Simulation summary

With GGA-PBEsol, we obtain for BiSO (I4/mmm) a shear modulus (Hill average) of 17.92 GPa, a Young's modulus (Hill average) of 50.04 GPa, an elastic constant C11 of 147.5 GPa, an elastic constant C12 of 86.99 GPa and an elastic constant C13 of 39.88 GPa.

Calculations on Ag2HgGeSSe3 (No. 8) (+1% (001) biaxial strain, out-of-plane dimension fixed) with r²SCAN yield a mean distance to the nearest neighbour of 2.424 Å, a shortest distance from Ag to its first shell of neighbours of 2.511 Å and a longest distance from Ag to its first shell of neighbours of 2.685 Å.